DFT results

We ran PBE on Y3Mg3FeSb2 [P-62m] and found that its crystallographic density Dx is 4.94 g/cm³, its signed distance to the hull of all other phases (positive above) is 20 meV/atom, its cohesive energy of the solid is 3.59 eV/atom and its DOS at the Fermi level is 0.13 per eV per atom. When B2CdMgO5 [P1] is calculated with r2SCAN, the crystallographic density Dx is 4.32 g/cm³, the signed distance to the hull of all other phases (positive above) is 34 meV/atom and the cohesive energy of the solid is 5.68 eV/atom. We ran r²SCAN+rVV10 on BaBiIn2Sr4 [I4/mcm] and found that its crystallographic density Dx is 4.99 g/cm³, its signed distance to the hull of all other phases (positive above) is 29 meV/atom, its cohesive energy of the solid is 2.89 eV/atom and its DOS at the Fermi level is 0.63 per eV per atom. We ran r2SCAN on Eu2PdRh [Amm2] and found that its crystallographic density Dx is 9.02 g/cm³, its signed distance to the hull of all other phases (positive above) is 63 meV/atom, its cohesive energy of the solid is 3.99 eV/atom and its DOS at the Fermi level is 1.88 per eV per atom. When As2KNi5Si [P4/mmm] is calculated with r2SCAN, the crystallographic density Dx is 6.16 g/cm³, the cohesive energy of the solid is 4.30 eV/atom and the DOS at the Fermi level is 0.444 per eV per atom. We ran r²SCAN+rVV10 on Br6NbRb2V [P-3m1] and found that its crystallographic density Dx is 4.45 g/cm³, its signed distance to the hull of all other phases (positive above) is 57 meV/atom and its cohesive energy of the solid is 3.68 eV/atom. We ran r2SCAN on Li4MgN2 [R-3m] and found that its crystallographic density Dx is 2.05 g/cm³, its signed distance to the hull of all other phases (positive above) is 15 meV/atom and its cohesive energy of the solid is 3.09 eV/atom. We ran PBEsol on AuGe6Tb2 [Amm2] and found that its crystallographic density Dx is 8.78 g/cm³ and its DOS at the Fermi level is 0.27 per eV per atom. When Bi4S2Te [R3m] is calculated with PBEsol, the crystallographic density Dx is 8.33 g/cm³ and the DOS at the Fermi level is 0.04 per eV per atom. In the lab, Bi4S2Te (joséite, R-3m) shows a density of 8.18 g/cm³ (measured on natural mineral). When K2RuS2 [Immm] is calculated with r²SCAN+rVV10, the crystallographic density Dx is 3.33 g/cm³ and the cohesive energy of the solid is 3.76 eV/atom. When C3H3S2Br [P2_1/m] is calculated with r²SCAN+D4, the crystallographic density Dx is 2.11 g/cm³ and the signed distance to the hull of all other phases (positive above) is 151 meV/atom. When half-Heusler VCoSn [F-43m] is calculated with r2SCAN, the crystallographic density Dx is 7.94 g/cm³, the signed distance to the hull of all other phases (positive above) is 11 meV/atom and the cohesive energy of the solid is 4.31 eV/atom. When AgF8Sn [C2/m] is calculated with PBE, the crystallographic density Dx is 3.85 g/cm³, the signed distance to the hull of all other phases (positive above) is 43 meV/atom and the cohesive energy of the solid is 3.04 eV/atom. When L21 Cu2InLu is calculated with PBE, the crystallographic density Dx is 9.78 g/cm³, the signed distance to the hull of all other phases (positive above) is 32 meV/atom, the cohesive energy of the solid is 3.68 eV/atom and the DOS at the Fermi level is 0.36 per eV per atom. When As3Cr2Li [P6_3/mcm] is calculated with PBE, the crystallographic density Dx is 5.57 g/cm³, the signed distance to the hull of all other phases (positive above) is 63 meV/atom, the cohesive energy of the solid is 3.36 eV/atom and the DOS at the Fermi level is 0.47 per eV per atom. We ran r2SCAN on AgO6TlV2 [C2/c] and found that its crystallographic density Dx is 5.45 g/cm³, its signed distance to the hull of all other phases (positive above) is -12 meV/atom and its cohesive energy of the solid is 5.13 eV/atom.